Computed values

Compound & System & Functional & Remark & Minimum bond distance r_min(W–W) [Å] & W-W bond length (max) [Å] & Shortest W–C_ads bond distance [Å] & W-C bond length to adsorbate (max) [Å] & Interatomic distance of the W-Ru bond (substrate to adsorbate) [Å] \\
\hline
bare W(110) surface & surface W atom (bonded to 10 W, and to 2 C and Ru of the adsorbate; level with the adsorbate-free surface's top heavy atom) beside reacted tricarbonyl(2,3-dimethylbutadiene)ruthenium (split into C8H10O2Ru (on W) and CO (on W)), areal coverage of 0.88 per square nanometer & r²SCAN+rVV10 & other products may be lower & 2.63 & 3.30 & 2.19 & 2.29 & 2.53 \\